Relaxed structures from a DFT study of these cases:
- MoCl5 adsorbed on a full inhibitor layer of (dimethylamino)trimethylsilane (bound by SiMe3(NMe2) → SiC3H9* + C2H6N*; 1.1 per nm²) on Mo(110), with half a layer of O in threefold hollows (2×1)
- the reaction MoCl5 → MoCl4* + Cl* at a full inhibitor layer of (dimethylamino)trimethylsilane (bound by SiMe3(NMe2) → SiC3H9* + C2H6N*; 1.1 per nm²) on Mo(110), with half a layer of O in threefold hollows (2×1)
- MoCl5 adsorbed on a full inhibitor layer of (dimethylamino)trimethylsilane (bound by SiMe3(NMe2) → SiC3H9* + C2H6N*; 1.1 per nm²), less one molecule per cell, on Mo(110), with half a layer of O in threefold hollows (2×1)
- the reaction MoCl5 → MoCl4* + Cl* at a full inhibitor layer of (dimethylamino)trimethylsilane (bound by SiMe3(NMe2) → SiC3H9* + C2H6N*; 1.1 per nm²), less one molecule per cell, on Mo(110), with half a layer of O in threefold hollows (2×1)

They can include metastable forms and reference structures, such as a clean host or a free molecule. Learned potentials proposed many of the starting structures, and made any amorphous part.

A slab (C10Cl5H30Mo105N2O13Si2, net moment 2.7 μB), relaxed in r2SCAN+rVV10 with the first 52 atoms held:
167
Lattice="13.7045 0 0 -5.4097 13.2607 0 0 0 25" pbc="T T F"
Mo 2.164 0.51 6
Mo 9.016 0.51 6
Mo -0.361 1.53 6
Mo 6.492 1.53 6
Mo 3.967 2.55 6
Mo 10.819 2.55 6
Mo 1.443 3.57 6
Mo 8.295 3.57 6
Mo -1.082 4.59 6
Mo 5.77 4.59 6
Mo 3.246 5.61 6
Mo 10.098 5.61 6
Mo 0.721 6.63 6
Mo 7.573 6.63 6
Mo -1.803 7.65 6
Mo 5.049 7.65 6
Mo 2.525 8.671 6
Mo 9.377 8.671 6
Mo 0 9.691 6
Mo 6.852 9.691 6
Mo -2.525 10.711 6
Mo 4.328 10.711 6
Mo 1.803 11.731 6
Mo 8.655 11.731 6
Mo -0.721 12.751 6
Mo 6.131 12.751 6
Mo 0 0 8.223
Mo 6.852 0 8.223
Mo 4.328 1.02 8.223
Mo 11.18 1.02 8.223
Mo 1.803 2.04 8.223
Mo 8.655 2.04 8.223
Mo -0.721 3.06 8.223
Mo 6.131 3.06 8.223
Mo 3.606 4.08 8.223
Mo 10.459 4.08 8.223
Mo 1.082 5.1 8.223
Mo 7.934 5.1 8.223
Mo -1.443 6.12 8.223
Mo 5.41 6.12 8.223
Mo 2.885 7.14 8.223
Mo 9.737 7.14 8.223
Mo 0.361 8.161 8.223
Mo 7.213 8.161 8.223
Mo -2.164 9.181 8.223
Mo 4.688 9.181 8.223
Mo 2.164 10.201 8.223
Mo 9.016 10.201 8.223
Mo -0.361 11.221 8.223
Mo 6.492 11.221 8.223
Mo -2.885 12.241 8.223
Mo 3.967 12.241 8.223
Mo -0.316 1.55 10.445
Mo 8.344 3.564 10.434
Mo 5.795 4.59 10.382
Mo 3.261 5.608 10.407
Mo 0.742 6.64 10.418
Mo -1.779 7.661 10.429
Mo 6.88 9.689 10.428
Mo 4.345 10.704 10.397
Mo 1.813 11.733 10.419
Mo -0.712 12.751 10.444
Mo 2.18 0.519 10.491
Mo 9.021 0.496 10.487
Mo 6.51 1.525 10.475
Mo 3.959 2.556 10.473
Mo 10.824 2.551 10.46
Mo 1.456 3.574 10.478
Mo -1.078 4.597 10.484
Mo 10.12 5.624 10.458
Mo 7.581 6.619 10.465
Mo 5.068 7.642 10.457
Mo 2.521 8.668 10.481
Mo 9.38 8.682 10.453
Mo 0.008 9.679 10.475
Mo -2.528 10.715 10.524
Mo 8.684 11.747 10.492
Mo 6.158 12.751 10.469
Mo 11.349 1.024 12.607
Mo 6.274 3.085 12.563
Mo 3.786 4.087 12.563
Mo 7.898 5.123 12.629
Mo 1.227 5.154 12.618
Mo -1.303 6.136 12.639
Mo 5.357 6.106 12.643
Mo 9.895 7.129 12.592
Mo 4.788 9.2 12.583
Mo 2.305 10.245 12.596
Mo 6.444 11.227 12.619
Mo -0.213 11.271 12.636
Mo 6.863 0.031 12.671
Mo 0.081 0.061 12.714
Mo -0.722 3.11 12.676
Mo 2.823 7.175 12.659
Mo 0.315 8.19 12.695
Mo 7.29 8.167 12.714
Mo -2.211 9.213 12.703
Mo -2.776 12.246 12.693
Mo 3.906 12.234 12.665
Mo 4.325 1.101 12.756
Mo 1.821 2.078 12.802
Mo 8.767 2.084 12.781
Mo 10.415 4.046 12.78
Mo 8.921 10.136 12.805
O 6.022 1.52 13.8
O 0.877 3.597 13.836
O -1.606 4.551 13.831
O 9.501 5.575 13.803
O 6.955 6.456 13.83
O 4.474 7.566 13.766
O -0.574 9.593 13.814
O 7.981 11.665 13.811
O 5.535 12.641 13.774
O 8.459 0.369 13.872
O 1.93 8.641 14.045
O -3.188 10.63 13.99
O 3.431 2.64 14.142
N 9.721 2.884 14.514
N 8.113 8.927 14.488
H 11.595 1.839 14.665
Cl -1.099 12.566 14.685
H 9.998 7.98 14.804
Cl 1.111 0.638 14.91
H 7.954 3.959 15.046
H 6.465 10.182 15.042
C 10.723 2.142 15.279
H 5.132 5.152 15.307
H 3.416 5.609 15.347
C 9.036 8.154 15.318
H 6.194 8.423 15.253
C 6.931 9.232 15.322
C 8.786 3.428 15.514
H 8.603 7.184 15.582
H 10.296 1.238 15.723
H 2.02 11.248 15.677
Si 3.656 3.148 15.79
C 4.167 4.946 15.781
Si 1.886 8.781 15.766
H -0.295 7.628 15.908
Mo -3.123 11.699 15.928
H 1.043 6.466 16.04
H 0.343 10.708 15.952
H 6.014 2.531 16.122
H 8.375 2.607 16.112
H 11.157 2.777 16.059
H 1.245 3.517 16.206
H 9.306 4.13 16.173
H 4.074 7.613 16.21
H 9.291 8.714 16.22
H 4.239 9.373 16.158
C 1.385 10.514 16.187
C 0.702 7.466 16.326
H 7.23 9.328 16.367
H 4.985 1.15 16.537
C 3.589 8.551 16.469
C 5.066 2.233 16.57
C 2.079 3.09 16.764
H 4.273 5.225 16.837
Cl -2.04 9.812 16.754
Cl 8.571 11.321 16.999
H 1.813 2.093 17.107
H 1.514 10.665 17.263
H 0.602 7.486 17.415
H 5.077 2.52 17.627
H 3.5 8.609 17.559
H 2.249 3.708 17.652
Cl -2.435 13.031 17.716

A slab (C10Cl5H30Mo105N2O13Si2, net moment 2.7 μB), relaxed in r2SCAN+rVV10 with the first 52 atoms held:
167
Lattice="13.7045 0 0 -5.4097 13.2607 0 0 0 25" pbc="T T F"
Mo 2.164 0.51 6
Mo 9.016 0.51 6
Mo -0.361 1.53 6
Mo 6.492 1.53 6
Mo 3.967 2.55 6
Mo 10.819 2.55 6
Mo 1.443 3.57 6
Mo 8.295 3.57 6
Mo -1.082 4.59 6
Mo 5.77 4.59 6
Mo 3.246 5.61 6
Mo 10.098 5.61 6
Mo 0.721 6.63 6
Mo 7.573 6.63 6
Mo -1.803 7.65 6
Mo 5.049 7.65 6
Mo 2.525 8.671 6
Mo 9.377 8.671 6
Mo 0 9.691 6
Mo 6.852 9.691 6
Mo -2.525 10.711 6
Mo 4.328 10.711 6
Mo 1.803 11.731 6
Mo 8.655 11.731 6
Mo -0.721 12.751 6
Mo 6.131 12.751 6
Mo 0 0 8.223
Mo 6.852 0 8.223
Mo 4.328 1.02 8.223
Mo 11.18 1.02 8.223
Mo 1.803 2.04 8.223
Mo 8.655 2.04 8.223
Mo -0.721 3.06 8.223
Mo 6.131 3.06 8.223
Mo 3.606 4.08 8.223
Mo 10.459 4.08 8.223
Mo 1.082 5.1 8.223
Mo 7.934 5.1 8.223
Mo -1.443 6.12 8.223
Mo 5.41 6.12 8.223
Mo 2.885 7.14 8.223
Mo 9.737 7.14 8.223
Mo 0.361 8.161 8.223
Mo 7.213 8.161 8.223
Mo -2.164 9.181 8.223
Mo 4.688 9.181 8.223
Mo 2.164 10.201 8.223
Mo 9.016 10.201 8.223
Mo -0.361 11.221 8.223
Mo 6.492 11.221 8.223
Mo -2.885 12.241 8.223
Mo 3.967 12.241 8.223
Mo 2.189 0.514 10.419
Mo -0.341 1.546 10.409
Mo 5.8 4.585 10.402
Mo 3.276 5.596 10.438
Mo 10.108 5.63 10.444
Mo 0.751 6.629 10.415
Mo -1.772 7.671 10.408
Mo 9.368 8.7 10.44
Mo 4.355 10.691 10.401
Mo 9.004 0.497 10.506
Mo 6.524 1.531 10.485
Mo 3.981 2.542 10.482
Mo 10.802 2.558 10.453
Mo 1.462 3.563 10.477
Mo 8.33 3.562 10.459
Mo -1.089 4.598 10.46
Mo 7.57 6.626 10.48
Mo 5.075 7.632 10.477
Mo 2.531 8.656 10.493
Mo 0.014 9.683 10.474
Mo 6.869 9.691 10.454
Mo -2.507 10.721 10.491
Mo 1.803 11.731 10.458
Mo 8.663 11.753 10.459
Mo -0.689 12.748 10.451
Mo 6.135 12.753 10.461
Mo 9.89 7.17 12.545
Mo 2.258 10.242 12.525
Mo 0.169 0.024 12.593
Mo 11.296 1.056 12.589
Mo -0.758 3.076 12.649
Mo 6.233 3.084 12.611
Mo 3.792 4.049 12.614
Mo 1.217 5.103 12.591
Mo -1.293 6.14 12.59
Mo 6.485 11.256 12.637
Mo -2.765 12.25 12.643
Mo 4.305 1.055 12.669
Mo 1.769 2.017 12.685
Mo 7.887 5.15 12.654
Mo 5.351 6.099 12.681
Mo 2.83 7.14 12.676
Mo 0.331 8.093 12.728
Mo -2.17 9.192 12.653
Mo 4.767 9.212 12.658
Mo -0.253 11.254 12.721
Mo 3.927 12.251 12.663
Mo 6.828 0.021 12.77
Mo 8.78 2.094 12.846
Mo 10.395 4.066 12.766
Mo 7.287 8.228 12.774
Mo 8.962 10.178 12.788
O 5.578 12.682 13.738
O 5.912 1.54 13.838
O 0.885 3.496 13.76
O -1.603 4.553 13.794
O 9.529 5.655 13.763
O 4.476 7.517 13.809
O -0.563 9.539 13.822
O -3.029 10.647 13.831
O 8.084 11.768 13.81
O 6.964 6.506 13.854
O 8.466 0.341 14.028
O 3.287 2.406 14.088
O 1.656 7.85 14.302
N 9.683 3.045 14.548
N 8.213 9.057 14.518
H 10.065 8.01 14.737
Cl 3.552 10.28 14.735
H 11.41 1.788 14.799
Cl 0.63 11.991 14.933
H 7.912 4.156 15.015
H 6.474 10.224 14.989
C 9.196 8.339 15.33
C 10.731 2.44 15.374
C 8.82 3.779 15.495
C 7.245 9.625 15.476
H 1.527 5.045 15.611
H -0.151 5.588 15.634
Si 3.162 2.338 15.81
H 11.36 3.219 15.821
H 3.766 4.76 15.832
H 8.75 7.452 15.79
H 0.919 1.326 15.884
H 9.364 4.632 15.91
Si 1.434 7.506 15.949
H 6.743 8.817 16.019
Mo 2.967 12.492 15.95
H -1.882 13.161 15.98
H 0.75 3.071 16.109
C 0.835 5.748 16.078
H 9.6 9 16.105
H 10.294 1.823 16.16
H 5.143 3.716 16.214
H 3.87 7.183 16.232
H -0.864 8.351 16.219
H 7.756 10.28 16.188
H 5.039 0.79 16.26
C 1.377 2.214 16.335
H 8.511 3.106 16.292
C 3.965 0.798 16.426
C 4.07 3.86 16.374
H 0.296 9.665 16.46
C 0.112 8.608 16.639
Cl 5.145 12.606 16.737
C 3.07 7.636 16.821
Cl 7.528 1.105 17.025
H 3.342 8.669 17.039
H 0.768 5.472 17.135
H 1.375 2.05 17.418
H 3.916 4.049 17.439
H 3.799 0.735 17.506
H 0.069 8.46 17.722
Cl 2.309 11.138 17.723
H 3.004 7.104 17.774

A slab (C10Cl5H30Mo105N2O13Si2, net moment 1.5 μB), relaxed in r2SCAN+rVV10 with the first 52 atoms held:
167
Lattice="13.7045 0 0 -5.4097 13.2607 0 0 0 25" pbc="T T F"
Mo 2.164 0.51 6
Mo 9.016 0.51 6
Mo -0.361 1.53 6
Mo 6.492 1.53 6
Mo 3.967 2.55 6
Mo 10.819 2.55 6
Mo 1.443 3.57 6
Mo 8.295 3.57 6
Mo -1.082 4.59 6
Mo 5.77 4.59 6
Mo 3.246 5.61 6
Mo 10.098 5.61 6
Mo 0.721 6.63 6
Mo 7.573 6.63 6
Mo -1.803 7.65 6
Mo 5.049 7.65 6
Mo 2.525 8.671 6
Mo 9.377 8.671 6
Mo 0 9.691 6
Mo 6.852 9.691 6
Mo -2.525 10.711 6
Mo 4.328 10.711 6
Mo 1.803 11.731 6
Mo 8.655 11.731 6
Mo -0.721 12.751 6
Mo 6.131 12.751 6
Mo 0 0 8.223
Mo 6.852 0 8.223
Mo 4.328 1.02 8.223
Mo 11.18 1.02 8.223
Mo 1.803 2.04 8.223
Mo 8.655 2.04 8.223
Mo -0.721 3.06 8.223
Mo 6.131 3.06 8.223
Mo 3.606 4.08 8.223
Mo 10.459 4.08 8.223
Mo 1.082 5.1 8.223
Mo 7.934 5.1 8.223
Mo -1.443 6.12 8.223
Mo 5.41 6.12 8.223
Mo 2.885 7.14 8.223
Mo 9.737 7.14 8.223
Mo 0.361 8.161 8.223
Mo 7.213 8.161 8.223
Mo -2.164 9.181 8.223
Mo 4.688 9.181 8.223
Mo 2.164 10.201 8.223
Mo 9.016 10.201 8.223
Mo -0.361 11.221 8.223
Mo 6.492 11.221 8.223
Mo -2.885 12.241 8.223
Mo 3.967 12.241 8.223
Mo 3.973 2.56 10.45
Mo 8.323 3.562 10.426
Mo 5.785 4.59 10.387
Mo 3.256 5.607 10.409
Mo -1.765 7.662 10.43
Mo 9.382 8.678 10.448
Mo 6.889 9.693 10.425
Mo 4.35 10.697 10.39
Mo 1.811 11.729 10.407
Mo 2.194 0.513 10.471
Mo 9.03 0.485 10.465
Mo -0.327 1.541 10.458
Mo 6.505 1.527 10.471
Mo 10.813 2.544 10.474
Mo 1.449 3.572 10.487
Mo -1.082 4.608 10.464
Mo 10.116 5.617 10.452
Mo 0.734 6.628 10.461
Mo 7.576 6.628 10.472
Mo 5.069 7.642 10.456
Mo 2.516 8.659 10.478
Mo 0.015 9.689 10.458
Mo -2.512 10.711 10.514
Mo 8.682 11.746 10.468
Mo -0.717 12.749 10.463
Mo 6.162 12.762 10.495
Mo 6.885 0.013 12.645
Mo 6.234 3.081 12.584
Mo 3.76 4.115 12.558
Mo 7.866 5.142 12.619
Mo -1.395 6.134 12.648
Mo 9.911 7.136 12.579
Mo 2.87 7.195 12.644
Mo 4.834 9.2 12.572
Mo 2.303 10.219 12.59
Mo 6.438 11.224 12.622
Mo 3.924 12.218 12.643
Mo 11.326 1.01 12.705
Mo 1.791 2.093 12.695
Mo 8.709 2.08 12.735
Mo -0.793 3.087 12.684
Mo 1.252 5.152 12.682
Mo 5.37 6.119 12.654
Mo -2.157 9.228 12.656
Mo -0.157 11.236 12.667
Mo -5.269 13.246 12.72
Mo 4.343 1.063 12.754
Mo 10.33 4.015 12.792
Mo 0.378 8.215 12.769
Mo 7.298 8.205 12.751
Mo 8.967 10.175 12.772
Mo -2.776 12.288 12.764
O 8.47 0.342 13.847
O 6.038 1.469 13.807
O -1.74 4.487 13.815
O 9.466 5.606 13.783
O 6.959 6.501 13.844
O 4.514 7.59 13.772
O 7.963 11.624 13.825
O 5.517 12.607 13.801
O 0.807 3.477 13.881
O -0.573 9.638 13.878
O -3.084 10.551 13.86
O 2.032 8.643 14.099
O -1.141 12.57 14.147
N 9.394 2.976 14.523
N 8.267 8.98 14.487
Cl 3.42 2.696 14.558
Cl -0.013 6.522 14.629
H 10.157 7.974 14.668
H 11.095 1.753 14.832
Cl 1.53 0.001 14.942
H 7.656 4.186 14.883
Mo -0.026 1.84 14.974
H 6.525 10.093 15.024
C 9.268 8.253 15.265
C 10.252 2.184 15.389
C 8.409 3.598 15.417
H 1.288 11.186 15.374
C 7.333 9.528 15.486
H 2.527 5.984 15.729
H 8.847 7.335 15.687
H 4.646 9.458 15.701
H 1.6 12.899 15.667
H 9.711 1.344 15.837
Si 2.392 8.496 15.787
H 3.469 10.774 15.802
Si -0.825 12.426 15.84
H 7.877 2.815 15.97
H 4.114 6.709 16.017
H -1.857 10.169 16.002
C 0.99 12.046 15.973
H 8.91 4.265 16.126
H 6.897 8.704 16.063
H 9.662 8.891 16.063
C 3.702 9.766 16.15
H 10.709 2.799 16.17
C 3.049 6.805 16.226
H 0.075 9.305 16.186
H 7.858 10.212 16.162
Cl 12.599 0.35 16.443
H 5.003 1.53 16.489
Cl -0.302 3.51 16.577
C -1.878 11.087 16.585
H -2.918 11.4 16.687
C 4.35 0.725 16.825
C 0.838 8.797 16.77
H 3.328 1.095 16.887
H 1.231 11.821 17.017
H 0.418 7.854 17.124
H 3.86 9.82 17.232
H 2.89 6.67 17.301
H 1.066 9.412 17.644
H -1.489 10.876 17.586
H 4.66 0.455 17.841

A slab (C5Cl5H15Mo105NO13Si, net moment 2.1 μB), relaxed in r2SCAN+rVV10 with the first 52 atoms held:
145
Lattice="13.7045 0 0 -5.4097 13.2607 0 0 0 25" pbc="T T F"
Mo 2.164 0.51 6
Mo 9.016 0.51 6
Mo -0.361 1.53 6
Mo 6.492 1.53 6
Mo 3.967 2.55 6
Mo 10.819 2.55 6
Mo 1.443 3.57 6
Mo 8.295 3.57 6
Mo -1.082 4.59 6
Mo 5.77 4.59 6
Mo 3.246 5.61 6
Mo 10.098 5.61 6
Mo 0.721 6.63 6
Mo 7.573 6.63 6
Mo -1.803 7.65 6
Mo 5.049 7.65 6
Mo 2.525 8.671 6
Mo 9.377 8.671 6
Mo 0 9.691 6
Mo 6.852 9.691 6
Mo -2.525 10.711 6
Mo 4.328 10.711 6
Mo 1.803 11.731 6
Mo 8.655 11.731 6
Mo -0.721 12.751 6
Mo 6.131 12.751 6
Mo 0 0 8.223
Mo 6.852 0 8.223
Mo 4.328 1.02 8.223
Mo 11.18 1.02 8.223
Mo 1.803 2.04 8.223
Mo 8.655 2.04 8.223
Mo -0.721 3.06 8.223
Mo 6.131 3.06 8.223
Mo 3.606 4.08 8.223
Mo 10.459 4.08 8.223
Mo 1.082 5.1 8.223
Mo 7.934 5.1 8.223
Mo -1.443 6.12 8.223
Mo 5.41 6.12 8.223
Mo 2.885 7.14 8.223
Mo 9.737 7.14 8.223
Mo 0.361 8.161 8.223
Mo 7.213 8.161 8.223
Mo -2.164 9.181 8.223
Mo 4.688 9.181 8.223
Mo 2.164 10.201 8.223
Mo 9.016 10.201 8.223
Mo -0.361 11.221 8.223
Mo 6.492 11.221 8.223
Mo -2.885 12.241 8.223
Mo 3.967 12.241 8.223
Mo 2.18 0.514 10.414
Mo -0.343 1.55 10.421
Mo 10.84 2.561 10.423
Mo 8.309 3.568 10.449
Mo 3.273 5.596 10.441
Mo 0.751 6.633 10.428
Mo -1.777 7.655 10.42
Mo 6.888 9.702 10.444
Mo 4.354 10.718 10.409
Mo 1.828 11.728 10.424
Mo -0.701 12.74 10.42
Mo 9.03 0.512 10.481
Mo 6.502 1.521 10.482
Mo 3.992 2.534 10.485
Mo 1.471 3.572 10.496
Mo -1.066 4.596 10.48
Mo 5.789 4.586 10.458
Mo 10.101 5.608 10.477
Mo 7.574 6.628 10.486
Mo 5.081 7.65 10.476
Mo 2.533 8.664 10.485
Mo 9.371 8.682 10.454
Mo 0.018 9.682 10.48
Mo -2.528 10.71 10.477
Mo 8.666 11.751 10.461
Mo 6.14 12.761 10.475
Mo 0.149 0.021 12.601
Mo 11.297 1.057 12.634
Mo 8.812 2.044 12.628
Mo -1.28 6.152 12.621
Mo 9.882 7.152 12.597
Mo 4.813 9.227 12.599
Mo 2.327 10.237 12.604
Mo -0.236 11.242 12.61
Mo -2.775 12.236 12.621
Mo 4.268 1.005 12.66
Mo 1.762 2.045 12.682
Mo -0.751 3.068 12.691
Mo 6.213 3.068 12.68
Mo 3.745 4.105 12.71
Mo 10.445 4.085 12.679
Mo 1.21 5.144 12.655
Mo 7.905 5.087 12.727
Mo 5.391 6.146 12.7
Mo 2.852 7.18 12.666
Mo 0.337 8.167 12.702
Mo -2.183 9.191 12.666
Mo 6.462 11.267 12.664
Mo 3.912 12.235 12.688
Mo 1.387 13.258 12.682
Mo 7.323 8.214 12.757
Mo 8.963 10.189 12.787
O 8.449 0.429 13.806
O 5.875 1.373 13.813
O 3.375 2.388 13.83
O 0.902 3.527 13.816
O -1.614 4.551 13.802
O 9.586 5.54 13.789
O 4.484 7.641 13.785
O -0.556 9.628 13.801
O -3.036 10.637 13.829
O 8.076 11.756 13.827
O 5.564 12.713 13.803
O 6.984 6.55 13.871
O 1.922 8.642 14.058
N 8.247 9.03 14.504
H 10.12 8.003 14.684
Cl 7.353 3.659 14.866
H 6.473 10.112 15.004
Cl 4.164 4.978 15.127
C 9.237 8.291 15.287
C 7.278 9.551 15.484
H 8.803 7.381 15.714
Si 1.853 8.745 15.777
H 1.803 11.222 15.779
H -0.27 7.465 15.91
H 1.134 6.384 15.997
H 6.828 8.717 16.034
H 0.162 10.574 15.951
H 9.643 8.924 16.083
H 4.222 9.364 16.095
H 7.779 10.224 16.188
C 1.203 10.427 16.235
C 0.741 7.356 16.312
H 4.025 7.615 16.269
C 3.564 8.579 16.477
Mo 5.705 4.32 16.789
H 1.286 10.551 17.319
Cl 5.855 2.163 17.379
Cl 7.386 5.683 17.435
H 0.666 7.336 17.403
H 3.499 8.7 17.562
Cl 4.219 4.994 18.397

A slab (C5Cl5H15Mo105NO13Si, net moment 1.8 μB), relaxed in r2SCAN+rVV10 with the first 52 atoms held:
145
Lattice="13.7045 0 0 -5.4097 13.2607 0 0 0 25" pbc="T T F"
Mo 2.164 0.51 6
Mo 9.016 0.51 6
Mo -0.361 1.53 6
Mo 6.492 1.53 6
Mo 3.967 2.55 6
Mo 10.819 2.55 6
Mo 1.443 3.57 6
Mo 8.295 3.57 6
Mo -1.082 4.59 6
Mo 5.77 4.59 6
Mo 3.246 5.61 6
Mo 10.098 5.61 6
Mo 0.721 6.63 6
Mo 7.573 6.63 6
Mo -1.803 7.65 6
Mo 5.049 7.65 6
Mo 2.525 8.671 6
Mo 9.377 8.671 6
Mo 0 9.691 6
Mo 6.852 9.691 6
Mo -2.525 10.711 6
Mo 4.328 10.711 6
Mo 1.803 11.731 6
Mo 8.655 11.731 6
Mo -0.721 12.751 6
Mo 6.131 12.751 6
Mo 0 0 8.223
Mo 6.852 0 8.223
Mo 4.328 1.02 8.223
Mo 11.18 1.02 8.223
Mo 1.803 2.04 8.223
Mo 8.655 2.04 8.223
Mo -0.721 3.06 8.223
Mo 6.131 3.06 8.223
Mo 3.606 4.08 8.223
Mo 10.459 4.08 8.223
Mo 1.082 5.1 8.223
Mo 7.934 5.1 8.223
Mo -1.443 6.12 8.223
Mo 5.41 6.12 8.223
Mo 2.885 7.14 8.223
Mo 9.737 7.14 8.223
Mo 0.361 8.161 8.223
Mo 7.213 8.161 8.223
Mo -2.164 9.181 8.223
Mo 4.688 9.181 8.223
Mo 2.164 10.201 8.223
Mo 9.016 10.201 8.223
Mo -0.361 11.221 8.223
Mo 6.492 11.221 8.223
Mo -2.885 12.241 8.223
Mo 3.967 12.241 8.223
Mo 2.187 0.524 10.426
Mo -0.342 1.556 10.431
Mo 8.326 3.564 10.445
Mo 5.799 4.578 10.415
Mo 3.275 5.601 10.415
Mo 0.746 6.637 10.41
Mo -1.787 7.668 10.397
Mo 9.369 8.688 10.447
Mo 4.34 10.686 10.424
Mo 1.816 11.721 10.44
Mo -0.698 12.753 10.435
Mo 9.035 0.507 10.474
Mo 6.527 1.522 10.5
Mo 3.988 2.542 10.478
Mo 10.83 2.56 10.455
Mo 1.452 3.575 10.477
Mo -1.087 4.606 10.467
Mo 10.106 5.619 10.464
Mo 7.578 6.618 10.493
Mo 5.082 7.629 10.479
Mo 2.54 8.665 10.51
Mo 0.021 9.689 10.48
Mo 6.879 9.69 10.455
Mo -2.53 10.723 10.481
Mo 8.67 11.762 10.462
Mo 6.139 12.745 10.469
Mo 0.169 0.039 12.614
Mo 6.251 3.084 12.632
Mo 3.748 4.106 12.617
Mo 1.23 5.126 12.613
Mo -1.296 6.149 12.597
Mo 9.89 7.179 12.57
Mo -0.209 11.247 12.637
Mo 6.511 11.295 12.621
Mo 3.938 12.176 12.628
Mo -2.766 12.263 12.64
Mo 4.307 1.013 12.697
Mo 11.286 1.074 12.655
Mo 1.796 2.062 12.681
Mo 8.781 2.114 12.714
Mo -0.731 3.1 12.704
Mo 10.424 4.109 12.729
Mo 7.878 5.136 12.674
Mo 5.372 6.129 12.679
Mo 2.858 7.137 12.67
Mo 0.3 8.142 12.662
Mo -2.188 9.207 12.656
Mo 4.832 9.205 12.666
Mo 2.235 10.21 12.687
Mo 1.409 13.25 12.714
Mo 7.29 8.223 12.791
Mo 8.956 10.183 12.787
O 5.964 1.471 13.812
O 3.452 2.492 13.799
O 0.947 3.541 13.805
O -1.621 4.612 13.82
O 9.519 5.613 13.777
O 4.474 7.521 13.825
O -0.565 9.614 13.801
O -3.033 10.659 13.821
O 8.081 11.744 13.817
O 8.483 0.374 13.882
O 6.984 6.507 13.869
O 5.487 12.656 13.861
O 1.802 8.387 14.089
N 8.249 9.033 14.52
Cl 3.717 10.5 14.648
H 10.115 7.993 14.7
Cl 12.469 1.604 14.818
H 6.522 10.188 15.027
Cl 9.377 2.992 15.053
Mo 10.047 0.62 15.3
C 9.244 8.304 15.305
H 0.331 5.986 15.537
C 7.302 9.594 15.501
H -0.809 7.344 15.565
H 8.812 7.404 15.754
Si 1.54 8.175 15.787
C 0.131 6.966 15.977
H 0.262 10.277 16.042
H 3.306 6.463 16.095
H 6.822 8.779 16.056
H 9.658 8.953 16.084
H 7.827 10.251 16.2
H 3.948 8.075 16.404
C 3.073 7.438 16.528
C 1.067 9.783 16.586
H 1.893 10.485 16.702
Cl 8.25 0.475 16.773
Cl 5.852 12.653 16.85
H -0.03 6.804 17.049
H 2.9 7.297 17.599
H 0.692 9.552 17.588
